Computed values

alpha-Zr2N2S, (0001) plane strained biaxially by +3%, remaining dimensions unchanged by CHGNet 0.3.0 (machine-learned potential) → E_strained − E_unstrained 23.54 meV/atom, average of the two in-plane principal stresses (tension taken as positive) 7.044 GPa
CO2 (space group I-42d) by rev-vdW-DF2 (remark: doubtful) → CBM effective mass 1.33 m₀